1. tetragonal Pt12Mg3Sb (space group P4/mmm): r²SCAN bare Drude plasma energy 4.04 eV, minimum Drude plasma frequency over polarization directions 3.07 eV, first (lowest) plasmon energy 19.44 eV, plasmonic quality factor −ε1/ε2 at 633 nm 0.18, absorptance averaged over the solar spectrum in the opaque limit 36 %, T_vis of a 10 nm film 16 %
2. tetragonal PtNbZr2 (space group P4/mmm): r²SCAN bare Drude plasma energy 5.46 eV, minimum Drude plasma frequency over polarization directions 4.87 eV, first (lowest) plasmon energy 11.55 eV, plasmonic quality factor −ε1/ε2 at 633 nm 0.43, absorptance averaged over the solar spectrum in the opaque limit 32 %, T_vis of a 10 nm film 19 %
3. C10H10AuN2O2S8 (space group P21/c): r2SCAN+rVV10 bare Drude plasma energy 0.62 eV, minimum Drude plasma frequency over polarization directions 0.10 eV, first (lowest) plasmon energy 0.52 eV, interband threshold energy Eib 2.60 eV, width Δ(ħω) of the transparency band above the plasmon 2.08 eV, absorptance averaged over the solar spectrum in the opaque limit 82 %
4. trigonal ScCa2S3 (space group P-3m1): r²SCAN bare Drude plasma energy 3.10 eV, minimum Drude plasma frequency over polarization directions 1.40 eV, first (lowest) plasmon energy 1.73 eV, interband threshold energy Eib 0.99 eV, width Δ(ħω) of the transparency band above the plasmon 0.00 eV, absorptance averaged over the solar spectrum in the opaque limit 66 %
5. orthorhombic SnIn2Pt2RhY3 (space group Amm2): r²SCAN bare Drude plasma energy 3.62 eV, minimum Drude plasma frequency over polarization directions 2.82 eV, first (lowest) plasmon energy 13.75 eV, absorptance averaged over the solar spectrum in the opaque limit 49 %, T_vis of a 10 nm film 24 %, hyperbolic window width 0.00 eV
6. BaSrIrSi (space group R3m): r2SCAN+rVV10 bare Drude plasma energy 3.37 eV, minimum Drude plasma frequency over polarization directions 1.37 eV, first (lowest) plasmon energy 10.88 eV, plasmonic quality factor −ε1/ε2 at 633 nm 0.05, absorptance averaged over the solar spectrum in the opaque limit 48 %, T_vis of a 10 nm film 42 %
7. tetragonal AlNiLaN (space group P4/nmm): r²SCAN bare Drude plasma energy 4.08 eV, minimum Drude plasma frequency over polarization directions 3.88 eV, first (lowest) plasmon energy 11.36 eV, absorptance averaged over the solar spectrum in the opaque limit 56 %, T_vis of a 10 nm film 46 %, hyperbolic window width 0.00 eV
8. orthorhombic Bi2CuBa (space group Cmcm): r2SCAN+rVV10 bare Drude plasma energy 4.58 eV, minimum Drude plasma frequency over polarization directions 1.68 eV, first (lowest) plasmon energy 10.72 eV, absorptance averaged over the solar spectrum in the opaque limit 47 %, T_vis of a 10 nm film 36 %, hyperbolic window width 0.57 eV
9. orthorhombic Zn6Au5Sc (space group Immm): r²SCAN bare Drude plasma energy 4.71 eV, minimum Drude plasma frequency over polarization directions 4.19 eV, first (lowest) plasmon energy 11.67 eV, plasmonic quality factor −ε1/ε2 at 633 nm 0.48, absorptance averaged over the solar spectrum in the opaque limit 29 %, T_vis of a 10 nm film 15 %
10. orthorhombic ordered Ba0.5Ca0.5Si (space group Pmc21): r²SCAN bare Drude plasma energy 1.76 eV, minimum Drude plasma frequency over polarization directions 1.23 eV, first (lowest) plasmon energy 11.43 eV, absorptance averaged over the solar spectrum in the opaque limit 60 %, T_vis of a 10 nm film 37 %, hyperbolic window width 0.00 eV
11. hexagonal AuPd6Sb (space group P-6m2): r²SCAN bare Drude plasma energy 2.96 eV, minimum Drude plasma frequency over polarization directions 2.75 eV, first (lowest) plasmon energy 21.68 eV, plasmonic quality factor −ε1/ε2 at 633 nm 0.31, absorptance averaged over the solar spectrum in the opaque limit 36 %, T_vis of a 10 nm film 25 %
12. LaCu2GaP (space group I4mm): r²SCAN bare Drude plasma energy 3.85 eV, minimum Drude plasma frequency over polarization directions 2.98 eV, first (lowest) plasmon energy 14.57 eV, interband threshold energy Eib 0.37 eV, absorptance averaged over the solar spectrum in the opaque limit 48 %, T_vis of a 10 nm film 26 %
13. tetragonal In7AuLa2 (space group P4mm): r²SCAN bare Drude plasma energy 2.90 eV, minimum Drude plasma frequency over polarization directions 1.86 eV, first (lowest) plasmon energy 11.43 eV, plasmonic quality factor −ε1/ε2 at 633 nm 0.19, absorptance averaged over the solar spectrum in the opaque limit 35 %, T_vis of a 10 nm film 17 %
14. tetragonal TiGdGe (space group I4/mmm): r²SCAN bare Drude plasma energy 2.57 eV, minimum Drude plasma frequency over polarization directions 1.70 eV, first (lowest) plasmon energy 15.45 eV, absorptance averaged over the solar spectrum in the opaque limit 53 %, T_vis of a 10 nm film 28 %, hyperbolic window width 0.00 eV
15. orthorhombic Ga4CuPtSc2 (space group Amm2): r²SCAN bare Drude plasma energy 3.42 eV, minimum Drude plasma frequency over polarization directions 2.38 eV, first (lowest) plasmon energy 14.60 eV, absorptance averaged over the solar spectrum in the opaque limit 45 %, T_vis of a 10 nm film 21 %, hyperbolic window width 0.00 eV
16. cubic Laves phase Mg2Th: r²SCAN bare Drude plasma energy 3.70 eV, first (lowest) plasmon energy 12.04 eV, plasmonic quality factor −ε1/ε2 at 633 nm 0.59, absorptance averaged over the solar spectrum in the opaque limit 27 %, T_vis of a 10 nm film 19 %, average interband ε₂ between 800 and 2500 nm 59